{"formula": "c-BN", "case": "O_N-Be_B complex, charge 0, atom: Be with 3 N at 1.63 Å and 1 O at 1.70 Å, part of the defect", "xc": "r²SCAN", "Bader charge of Be (ground state) [e]": 1.67}
{"formula": "Mo", "sg": "Im-3m", "case": "cleavage through a sheet of Be on Mo sites in the (100) plane, 2.52 Be per nm² or 1 per 4 primitive cells of the plane, neutral cell, cut between atomic planes 1.58 Å apart, with Be in the crystal before cleaving", "xc": "r²SCAN", "remark": "r2SCAN probably overstates the clean faces' magnetism", "Bader charge of Be [e]": 0.72, "shortest Be-Mo distance [Å]": 2.723, "expansion normal to the sheet [Å]": -0.07}